Calculated properties

[DFT (PBEsol)] S substituting for Si at the coincidence interface of C54 TiSi2(001) with N-terminated wurtzite AlN(000-1), one solute atom per 0.79 nm², matched at 4:9 surface cells, rotated by 0.1°, AlN strained by 2.5% and 1.9%, with a the shortest axis and c the longest (remark: not checked against measurements; an idealized interface, with no sites tried inside the AlN): E_seg,min (from a substitutional site in bulk TiSi₂, negative if bound) = -0.58 eV
[LAK on r²SCAN geometries] amorphous In-Ga-Zn oxide (In:Ga:Zn = 1:4:1), Ga atom (bonded to 5 O; to 6 O without the defect; 2.38 Å from the defect) at an O vacancy (charge +2; the missing O was bonded to 3 Ga; nearest metals Ga at 2.4 Å, Ga at 2.8 Å, Ga at 2.9 Å, Ga at 3.2 Å and Ga at 3.3 Å) (remark: such values missed their lab check; a learned potential made the glass; includes a lasting rearrangement of the glass; the sign means little, as η is near 1): ⁷¹Ga quadrupole coupling C_Q (eQV_zz/h) = 21.0 MHz
[r²SCAN+rVV10] freestanding (100)-oriented tetragonal HfO₂ (P42/nmc) thin film with a thickness of 8 cation layers, (a, b, c) = (3.6, 3.6, 5.2) Å for indexing, 2:1 F-for-O exchange on both faces, 1 O replaced per face per 37 Å² cell (remark: not checked against measurements; it may have no barrier to the lower form; only metastable; the k-mesh can miss a band edge): electron affinity (EA) based on the bulk conduction band edge, averaged over the top and bottom surfaces = 3.21 eV
[r²SCAN with a full core hole] amorphous In-Zn oxide (In:Zn = 2:1), O atom (neighbours In at 2.13 Å (which has 5 O), In at 2.22 Å (5 O), In at 2.25 Å (5 O), In at 2.31 Å (6 O); 2.76 Å from the defect) at an O vacancy (charge +2; the missing O was bonded to 3 In; nearest metals In at 2.2 Å, In at 2.2 Å, In at 2.8 Å, In at 3.3 Å and In at 3.6 Å), 1 eV broadening, energy scale calibrated to ZnO's measured peak (remark: such values missed their lab check; a learned potential made the glass; includes a lasting rearrangement of the glass): O K-edge absorption onset at a cross section of 0.25 Mb = 531.30 eV, center of mass of the O K-edge XAS spectrum between 528 and 548 eV = 538.04 eV, energy position of peak 1 of 3 in the O K-edge X-ray absorption near-edge structure = 533.4 eV, O K-edge absorption peak energy (2nd of 3 peaks) = 538.6 eV, energy of the 3rd of 3 absorption maxima at the oxygen K edge = 542.6 eV
[RPBE ΔSCF on r²SCAN+rVV10 geometries] bare W(110), F atom (bonded to 2 W of the surface) of reacted ClF3 (split into Cl (on W) and 3 × F (on W)), coverage 0.88 per nm² (remark: not checked against measurements; other products may be lower): ΔEB(F 1s) + Φ(adsorbate-free surface), relative to the average over 3 F bonded to Cl in gaseous ClF₃ = -3.83 eV
[ωB97M-V/C-PCM//B3LYP-D4] H₃O⁺-mediated Mo–O bond hydrolysis in MoO₂(OH)–OMoO₂OH (MoO₃ cluster model) in aqueous solution, hydrolysis route, +1 explicit H2O, 1 M etchant (remark: this method missed its lab check; the change with temperature is unreliable; rough, as its top isn't a saddle; the metal has fewer neighbors than in many solids, so may react far more easily than its film; the metal may hold too few waters; with so few waters the barrier may be far off; ωB97M-V's barriers on metals are below measured ones; forms with a further bridge, which can be much lower, were left out): base-10 logarithm of the per-bond Eyring rate in s⁻¹ at 80 °C and an etchant concentration of 1 mol L⁻¹ = 0.7, base-10 logarithm of the per-bond Eyring rate in s⁻¹ at 160 °C and an etchant concentration of 1 mol L⁻¹ = 1.4
[HSE06 on r²SCAN geometries] amorphous Ga-Zn oxide (Ga:Zn = 1:1), Zn atom (bonded to 4 O; 3.89 Å from the defect) at an O vacancy (charge +2; the missing O was bonded to 2 Ga and 2 Zn; nearest metals Ga at 2.2 Å, Zn at 2.4 Å, Zn at 2.5 Å, Ga at 2.6 Å and Ga at 3.2 Å) (remark: such values missed their lab check; a learned potential made the glass; the sign means little, as η is near 1): ⁶⁷Zn NQCC (C_Q) = -22.4 MHz
[r²SCAN+rVV10//rev-vdW-DF2] reaction Ti(N(CH3)2)2Cl2* + H* → Ti(N(CH3)2)2Cl* + HCl* on Si-terminated C54-TiSi2(111) precovered with 13.9 H per nm², cell cross-section 1.36 nm^2 (remark: the same calculation in rev-vdW-DF2 missed its lab check on clean surfaces' barriers; the surface itself rearranges; the barrier may be too high, as the path starts above the reactants' lowest state; the layer rearranges into a higher form than its reference, and a lower one may exist; may include a further rebuilding of the surface): activation barrier with respect to the separately adsorbed reactants = 2.34 eV
[transition-state theory on HSE06-D3(BJ)//r²SCAN+rVV10] α-Al₂O₃(0001) hydroxylated to 15.3 bridging OH/nm², reaction O-H* + Nb(OEt)5 → O-Nb(OEt)4* + EtOH (first ligand exchange), slab area 1.37 nm² per cell (remark: r2SCAN+rVV10 missed its lab check on barriers; the products lie above the transition state): decadic logarithm of the unimolecular rate constant (s⁻¹) for reaction of the adsorbed complex at 100 °C = 6.8, decadic logarithm of the unimolecular rate constant (s⁻¹) for reaction of the adsorbed complex at 200 °C = 8.0, decadic logarithm of the unimolecular rate constant (s⁻¹) for reaction of the adsorbed complex at 300 °C = 8.9, decadic logarithm of the unimolecular rate constant (s⁻¹) for reaction of the adsorbed complex at 400 °C = 9.4
[PBEsol on HSE06 geometries] GaP, Mn substituting for Ga (MnGa), charge 0, spin 2, about C3v symmetry, nucleus: P with 3 Ga at 2.35 to 2.37 Å and 1 Mn at 2.42 Å, 2.42 Å from the atom with the most spin (remark: rough, as it's sensitive to the k-mesh; the isotropic part lacks core polarization; in a test radical the isotropic part was over 25% off the all-electron value): ³¹P isotropic hyperfine interaction a_iso = -14.1 MHz, ³¹P anisotropic hyperfine coupling constant b (A∥ = a + 2b) = -9.71 MHz
[transition-state theory on rev-vdW-DF2 with r²SCAN+rVV10's prefactor] Co adatom on bare WC(0001), W-terminated (remark: the same calculation in r2SCAN+rVV10 missed its lab check on barriers): single-path hopping rate in the most favorable direction at 25 °C = 67000 s⁻¹, single-path hopping rate in the most favorable direction at 100 °C = 2.4e+06 s⁻¹, single-path hopping rate in the most favorable direction at 250 °C = 1.4e+08 s⁻¹, single-path hopping rate in the most favorable direction at 400 °C = 1.3e+09 s⁻¹
[binary-encounter-Bethe (BEB) theory on G0W0 levels//ωB97X-D3(BJ)] gaseous GeH2F, name: fluorogermyl radical (remark: not checked against measurements): kiz (Maxwellian, Te = 2 eV) = 1.4e-16 m³/s, kiz (Maxwellian, Te = 3 eV) = 1e-15 m³/s, kiz (Maxwellian, Te = 5 eV) = 6.7e-15 m³/s, kiz (Maxwellian, Te = 10 eV) = 3.5e-14 m³/s
[DFT (r2SCAN)] anatase-phase TiO₂ (space group I41/amd) with 3.12% of the Ti atoms replaced by W (9.1×10²⁰ cm⁻³), periodic neutral impurities, r2SCAN lattice of the undoped host, spin-orbit coupling neglected (remark: not checked against measurements; the Fermi level is uncertain): Fermi energy measured from the bottom of the conduction band = 0.454 eV
[transition-state theory with Eckart tunneling on ωB97M-V//ωB97X-D3(BJ)] the gas-phase ligand exchange Ir(EtCp)(cod) + AlH3 → IrH(cod) + AlH2(EtCp), cod: 1,5-cyclooctadiene (remark: not checked against measurements; in ωB97M-V at 300 °C it's limited by the products' separation, so only an upper bound; one step's saddle wasn't found in DFT): log10 of the bimolecular rate constant in cm³/(molecule·s) at 100 °C (high-pressure limit) = -28.3, log10 of the bimolecular rate constant in cm³/(molecule·s) at 200 °C (high-pressure limit) = -23.6, log10 of the bimolecular rate constant in cm³/(molecule·s) at 300 °C (high-pressure limit) = -20.5, log10 of the bimolecular rate constant in cm³/(molecule·s) at 400 °C (high-pressure limit) = -18.4
[rev-vdW-DF2] the reaction CH3C(CH3)NH* → CH3C(CH3)N* + H* on Al-terminated NiAl(100) (remark: not checked against measurements): energy change of the surface reaction, each species adsorbed on its own = -0.13 eV
[LAK on r²SCAN geometries] amorphous 3:2:1 indium-gallium-zinc oxide, Zn atom (bonded to 3 O; to 4 O without the defect; 1.86 Å from the defect) at an O vacancy (charge 0; the missing O was bonded to 1 In, 1 Ga and 2 Zn; nearest metals In at 1.7 Å, Zn at 1.9 Å, Zn at 2.2 Å, Ga at 2.6 Å and In at 3.6 Å) (remark: such values missed their lab check; a learned potential made the glass; includes a lasting rearrangement of the glass): ⁶⁷Zn NQCC (C_Q) = 19.8 MHz
[ωB97M-V//r²SCAN+rVV10] β-ZrF₄ (1̄11) surface, reaction ZrH* + F* + SiH4(g) → ZrH2* + SiH3F(g) at a top Zr atom (originally bonded to 6 F), 1.80 nm^2 surface supercell (remark: not checked against measurements): reaction energy for uptake of the ligand = 1.04 eV
[rev-vdW-DF2] bare rhodium (111) substrate, band of the rock of CH3 bonded to Al and Rh (the lower in wavenumber of 2 such; one mode per cell) at the reacting site after the step AlMe3 → AlMe2* + Me*, supercell cross-section 1.0 nm² (remark: such values missed their lab check in r2SCAN+rVV10; the product may have lower forms): harmonic vibrational wavenumber ν̃ = 584 cm^-1
[r²SCAN+rVV10] bare Ti(0001), N atom (in C2H6N; bonded to 2 C, and to 2 Ti of the surface) of reacted SiMe2(NMe2)2 (split into C4H10NSi (on Ti), 2 × H (on Ti) and C2H6N (on Ti)), coverage 0.84 per nm² (remark: other products may be lower): N-C bond length (min) = 1.43 angstrom, longest N-C bond distance = 1.47 angstrom, minimum adsorbate–substrate bond length d(N–Ti) = 2.13 angstrom, distance from N to the farthest surface Ti atom bonded to it = 2.21 angstrom, height h above the top non-H atom of the adsorbate-free slab = 1.8 angstrom
[hybrid DFT (HSE06)] MgO, S-vacancy pair (SO–VO), lowest-energy structure on the migration pathway (remark: a rival form or path lies close; not checked against measurements): lowest principal elastic dipole moment at charge 0 (positive sign: defect expands the lattice) = 18.7 eV, P2 (q = 0), elastic dipole tensor eigenvalue with P1 ≤ P2 ≤ P3 (positive for expansion) = 19.9 eV, P1 in the 0 charge state (elastic dipole principal values ordered P1 ≥ P2 ≥ P3, positive for dilatation of the crystal) = 20.5 eV
[HSE06-D3(BJ)//r²SCAN+rVV10 with a ωB97M-V cluster correction] (0001)-oriented α-quartz (SiO₂) with 9.7 × 10¹⁴ geminal surface hydroxyls per cm², etch step (*O)SiF3 + CH3F(g) → *OCH3 + SiF4(g) (CH3F breaking the last Si-O back bond; once the site has reacted with 1 HF), supercell cross-section 1.44 nm² (remark: not checked against measurements; a better way to the gas may need less; other bonds change too): desorption energy of the gas-phase product = 0.24 eV
[hybrid DFT (HSE06)] a regular Ge-Ge bond with added H near the interface of GeO2 on Ge(001), 1.1 Å into the Ge from interface 1 (remark: one site in one model; shallow levels aren't counted; the passivant doesn't stay bonded at the defect; the defect moves or rebonds away from this site; includes a wider rearrangement of the stack): stable charge state at the Ge VBM = 1 e, defect charge state with the Fermi level at the Ge conduction band edge = -1 e
[rev-vdW-DF2] SiH2I2 adsorbed on Si-terminated MnP-type RhSi(011) (axes b < a < c) precovered with 4.4 PF3 per nm², cell cross-section 1.58 nm^2: adsorbate net charge from Bader charge analysis = 0.07 e, change in work function due to adsorption = -0.06 eV, maximum harmonic vibrational wavenumber of the adsorbate = 2198 cm^-1
[RPBE//r²SCAN+rVV10] Si₀.₅Ge₀.₅(100)-(2×1) surface, each dimer atom capped by one F, etch step (*Si)SiF3 + *Ge-F → *Si + *Ge + SiF4(g) (SiF4 leaving, with a neighbour's F; once the site has reacted with 2 F2), site where one silicon atom initially binds three fluorine atoms at 1.56, 1.59 and 1.60 Å and a second silicon at 2.34 Å, in-plane cell area 1.22 nm² (remark: r2SCAN+rVV10 missed its lab check on barriers; one random arrangement of the alloy): reverse activation barrier relative to the adsorbed products = 1.59 eV
[B3LYP-D4/C-PCM] H₃PO₄-aided breaking of the Si-Si bond by H2O under aqueous conditions in silicon modeled as the cluster SiH(OH)₂-SiH₃, 3 additional explicit water molecules, 1 M etchant, direct pathway without adduct formation (remark: this method missed its lab check): free-energy increase ΔG at 25 °C between the two states identified by ωB97M-V as setting the barrier = 107.2 kJ mol⁻¹
[RPBE on rescaled rev-vdW-DF2 geometries] outward diffusion of O at the Al/Ru-terminated RuAl(110) surface, the most weakly bound atom of an adsorbed layer of 5.3 O atoms/nm² (4 per cell), with the others left on the surface, from its most stable site up to 2.15 Å deep to that on the surface (remark: not checked against measurements): ZPE-uncorrected overall barrier = 0.00 eV
[hybrid DFT (HSE06)] Ge, C-N pair (CGe–NGe), total spin moment of 0 μB in the -1 charge state and 1 μB in the -2 charge state, with a metastable structure in the -1 charge state (remark: it has rearranged away from the named sites; one charge is never the lowest (negative U); depends on the cell's size; such values missed their lab check): relaxation energy in charge state -1, from the equilibrium geometry of charge state -2 = 0.08 eV, Huang–Rhys factor S for relaxation in charge state -1 from the geometry of charge state -2 = 8.1, effective phonon energy ħΩ in charge state -1, along the -1/-2 configuration coordinate = 10 meV, relaxation energy in charge state -2, from the equilibrium geometry of charge state -1 = 0.10 eV, Huang–Rhys factor S for relaxation in charge state -2 from the geometry of charge state -1 = 10, effective phonon energy ħΩ in charge state -2, along the -1/-2 configuration coordinate = 10 meV
[DD-RSH-CAM] AlGa₃P₄ (P4̄3m), Cr substituting for Ga (CrGa), ordered alloy: nearest-neighbour distance dNN of Cr (neighbour: P), charge +1 = 2.36 angstrom, off-centre displacement of the Cr atom at charge +1 = 0.02 angstrom, nearest-neighbour distance dNN of Cr (neighbour: P), charge 0 = 2.38 angstrom, off-centre displacement of the Cr atom at charge 0 = 0.14 angstrom, nearest-neighbour distance dNN of Cr (neighbour: P), charge -1 = 2.43 angstrom, off-centre displacement of the Cr atom at charge -1 = 0.01 angstrom
[DFT (r2SCAN)] InSb (F-43m) with S replacing 1.56% of the Sb atoms (2.3×10²⁰ cm⁻³), neutral dopant repeated periodically, cell clamped at the dopant-free r2SCAN+rVV10 lattice, SO coupling ignored (remark: the same calculation in HSE06 missed its lab check): computed energy gap change of the dopant-free host with an equal number of excess electrons in a homogeneous neutralizing background = -0.001 eV
[hybrid DFT (HSE06)] interstitial fluorine near the interface between amorphous Al₂O₃ and the underlying amorphous InGaZn₄O₇, amorphous Al₂O₃ layer, 3.7 Å away from interface 1, bonded to 1 aluminum atom(s) when the charge is +1 and 2 when it is -1 (remark: one site in one model; the glass itself may hold the carrier; includes a wider rearrangement of the stack; involves a charge at which the stack's own anions bond to each other; the defect moves or rebonds away from this site; its depth differs with its charge; this method missed its lab check; includes rebonding): 1D configuration coordinate offset ΔQ, charge states +1/-1 = 22.0 amu^½ Å
[PBEsol (partly with r²SCAN force constants) + T-matrix] BN (F4̄3m), O substituting for N (ON), in the q = +1 charge state (remark: not checked against measurements; the defect's scattering is probably a little low; a charged defect's resonance can depend on the cell's size): lowest resonance frequency of phonon scattering from scattering phase shifts, sharp and broad resonances alike = 18 THz
[r²SCAN on HSE06 geometries] GaN, B-Mn pair (BGa–MnGa), charge +2, spin 1, about Cs symmetry, nucleus: Ga with 4 N at 1.93 to 2.01 Å, 3.18 Å from the atom with the most spin, mean of 2 alike (remark: the isotropic part lacks core polarization; in a test radical the isotropic part was over 25% off the all-electron value): ⁶⁹Ga isotropic hyperfine coupling = 30.3 MHz, ⁶⁹Ga anisotropic hyperfine parameter b (A∥ = a + 2b) = 2.40 MHz